DFT results

Task: estimate the RPBE on rescaled PBEsol geometries result for cleavage through a sheet of Au on Co sites in the (0001) plane of Co (space group P63/mmc) (4.78 Au per nm² or 1 per 4 primitive cells of the plane, neutral cell, cut between atomic planes 1.98 Å apart) (remark: not checked against measurements).
Answer: change in rigid work of separation per Au atom relative to the pure crystal -0.93 eV, critical cleavage stress σ_c for rigid separation, estimated at the PBEsol peak-stress opening 25.2 GPa and peak traction change Δσ_max/σ_max,0 relative to the pure crystal (estimated at the PBEsol peak opening) -12.9 %